DFT results

| Crystal | Symmetry | Method | Atomic volume [Å^3/atom] |
|---|---|---|---|
| LuFe₄P₁₂ | Im3̄, #204 | LDA | 13.2 |